First-principles data

Task: estimate the r²SCAN+U shifted to the HSE06 gap result for FePd3O6 (Cmmm).
Answer: n (E ∥ a, λ = 589 nm) 3.88, refractive index nb at 589 nm 4.71 and nc(589 nm) 3.74

Q: What does DFT-r2SCAN give for CsHSO₄ (P2₁/c, no. 14)?
A: The hole effective mass at 20 degrees from the direction perpendicular to the bc plane is 32 m₀.

Task: estimate the r²SCAN+rVV10 shifted to the HSE06 gap result for Cs₂NaAmI₆ (Fm3̄m, no. 225).
Answer: n∞ 1.89, ε∞ 3.59, real refractive index (589 nm) 1.88, direct-transition absorption onset at α = 1 × 10⁴ cm⁻¹ 1.84 eV, computed offset of the absorption onset above the band gap 0.13 eV and direct-transition absorption onset at α = 10 × 10⁴ cm⁻¹ 2.06 eV

Q: What does DFT-r2SCAN give for KV₂SbO₈ (C2/m, no. 12)?
A: The nearest-neighbour bond length d(V–O) is 1.61 angstrom, the nearest-neighbour bond length d(Sb–O) is 1.97 angstrom and the nearest-neighbour bond length d(K–O) is 2.81 angstrom.

Q: What does DFT-r2SCAN give for BaLa₂Cr₂TiO₉ (Cmmm, no. 65)?
A: The Néel temperature is 181 K, the magnetic ordering temperature in the mean-field approximation is 339 K, the θCW is -393 K, the width of the magnon spectrum is 62 meV, the maximum magnon velocity v_max is 27 km s⁻¹ and the minimum magnon velocity v_min is 13 km s⁻¹.

Q: What does DFT-r2SCAN give for NdAl3(BO3)4 (R32)?
A: The Al-site Vzz is 0.38 ×10²¹ V/m², the asymmetry parameter of the electric field gradient at Al is 0.50, the Al quadrupolar coupling magnitude is 1.34 MHz and the Al NQR frequency ν_NQR (highest line) is 0.386 MHz.

Task: estimate the DFT-r2SCAN result for γ-eucryptite (LiAlSiO4) (Pc).
Answer: nearest-neighbour bond length d(Si–O) 1.62 angstrom, nearest-neighbour bond length d(Al–O) 1.73 angstrom and nearest-neighbour bond length d(Li–O) 1.94 angstrom

Q: What does DFT-r2SCAN give for ordered Hf₀.₈Zr₀.₂N (I4/m, no. 87)?
A: The elastic tensor component C11 is 550 GPa, the elastic tensor component C12 is 162 GPa, the elastic tensor component C13 is 121 GPa, the elastic tensor component C33 is 601 GPa, the elastic tensor component C44 is 126 GPa and the elastic tensor component C66 is 159 GPa.

Task: estimate the r²SCAN+rVV10 result for La₆Sn₂AsTe₃ (C2/m, no. 12).
Answer: plasma frequency ωp 2.53 eV, root mean square (RMS) electron velocity on the Fermi surface 5.87 ×10⁵ m/s, ρλ 46.4 ×10⁻¹⁶ Ω m², smallest principal plasma frequency 2.21 eV, highest plasma frequency ωp in any direction 2.77 eV and resistivity × MFP along the best axis 39.0 ×10⁻¹⁶ Ω m²

Q: What does DFT-r2SCAN give for FeIr₅ (P4/mmm, no. 123)?
A: The worst-axis resistivity scaling figure of merit ρ0 × λ is 11.4 ×10⁻¹⁶ Ω m².

Q: What does DFT-r2SCAN give for NbRhCuIn (F4̄3m, no. 216)?
A: The E above hull is 35 meV per atom, the cohesive energy Ec is 4.81 eV atom⁻¹ and the volumetric mass density is 9.84 g/cm^3.

Q: What does r²SCAN+rVV10 give for rhombohedral As₂Te₃?
A: The electron occupation of the 4s subshell per arsenic atom is 1.9, the centre of gravity of the occupied As 4s states with respect to the top of the valence band is -10.80 eV, the electron occupation of the 4p subshell per arsenic atom is 3.0, the centre of gravity of the occupied As 4p states with respect to the top of the valence band is -4.24 eV, the electron occupation of the 5s subshell per tellurium atom is 1.9 and the centre of gravity of the occupied Te 5s states with respect to the top of the valence band is -11.18 eV.